## the reaction MoF5* + BH2* → MoF4* + BH2F* on Mo(110) precovered with 23.2 B per nm², 1.12 nm² cell
harmonic transition-state theory on optB88-vdW//rev-vdW-DF2 results
remark: the same calculation in rev-vdW-DF2 missed its lab check on clean surfaces' barriers; a ligand has nearly left the adsorbed molecule; an adsorbed state may be short-lived; the barrier may be too low, as DFT didn't follow the whole path; only an estimate, as no saddle converged; further bonds break past the saddle
log10 of the forward rate constant in s⁻¹ at 200 °C, per site at unit coverages: 3.9
log10 of the forward rate constant in s⁻¹ at 300 °C, per site at unit coverages: 5.3
log10 of the forward rate constant in s⁻¹ at 400 °C, per site at unit coverages: 6.3

## the reaction AlH(CH3)2* → AlH(CH3)* + CH3* on Al/Ni-terminated NiAl(110)
harmonic transition-state theory on RPBE//rev-vdW-DF2 results
log10 k_fwd (s⁻¹) at 200 °C: 6.5
log10 k_fwd (s⁻¹) at 300 °C: 7.4
log10 k_fwd (s⁻¹) at 400 °C: 8.1
log10(k_rev/s⁻¹) at 300 °C, per site at unit coverages: 11.4
log10 of the reactive sticking coefficient at 300 °C: -0.8